When Cu4TeS3 in Pmn21, no. 31 is calculated with r²SCAN, the shear modulus is 17 GPa and the Young's modulus (Y) is 47 GPa.
We ran HSE on InAs (indium arsenide) in P42/mnm, no. 136 and found that its minimum vertical separation between the two lowest conduction bands near the CBM (HSE06, up to 5 eV) is 1.30 eV.
We ran r²SCAN on a (110)-oriented FeB-type ZrSi surface and found that its specific surface energy is 1.84 J m-2.
When Na3P (sodium phosphide) in P63/mmc, no. 194 is calculated with phonons at Γ and the response to a field (r2SCAN+rVV10), the ε_static as supplied to AMSET is 12.0 and the effective polar phonon energy is 30 meV.
When HoCrO4Br in P-1, no. 2 is calculated with r2SCAN+U (remark: 4f levels left out), the calculated energy band gap is 0.74 eV.
When ZrNb2C3 (zirconium niobium carbide) in Immm, no. 71 is calculated with revTPSS, the enthalpy of formation is -0.77 eV atom⁻¹.
When InAlSb2 (indium aluminum antimonide) in R3m, no. 160 is calculated with HSE, the atomic volume is 32.1 Å³ per atom.
When Co2Sn3Te3 in R-3 is calculated with r²SCAN, the shear modulus is 56 GPa and the Young's modulus (Y) is 136 GPa.
When 2H-BaNiO3 in P63/mmc, no. 194 is calculated with r2SCAN+U+rVV10, the shear modulus is 33 GPa and the Young's modulus (Y) is 91 GPa.
When Ti3V3Si2B in P-62m, no. 189 is calculated with r²SCAN, the calculated energy band gap is 0.00 eV.
We ran r2SCAN+U on Ruddlesden–Popper Sr3V2O7 and found that its bulk modulus K is 144 GPa.
We ran r2SCAN+U on CuTi2O5 in C2/c and found that its net spin moment is 0.00 μB/atom.